First-principles data

When Ti₆Re₅Sn (Immm) is calculated with r2SCAN, the D_calc is 11.92 g/cm^3, the E_compound − E_competing phases is 17 meV atom⁻¹, the energy of cohesion is 6.20 eV/atom and the density of states at the Fermi level is 0.76 per eV per atom.
We ran r2SCAN on Fe₅Al₆ (Immm) (spin polarisation off) and found that its D_calc is 5.35 g/cm^3, its energy of cohesion is 4.10 eV/atom and its density of states at the Fermi level is 1.351 per eV per atom.
When SrPd₃O₄ (Pm3̄n) is calculated with r2SCAN, the D_calc is 7.83 g/cm^3, the E_compound − E_competing phases is -87 meV atom⁻¹, the energy of cohesion is 4.49 eV/atom and the density of states at the Fermi level is 0.14 per eV per atom.
When NbCuSi (P4/nmm) is calculated with r2SCAN, the D_calc is 7.33 g/cm^3, the E_compound − E_competing phases is -31 meV atom⁻¹, the energy of cohesion is 5.52 eV/atom and the density of states at the Fermi level is 0.15 per eV per atom.